First-principles data

| Compound | Space group | Theory | Formation energy [eV per atom] |
|---|---|---|---|
| TlPbTe2Cl2 | P-1 | r2SCAN+rVV10 | -0.81 |
| RbAgCdS2 | P21/c | r2SCAN+rVV10 | -0.81 |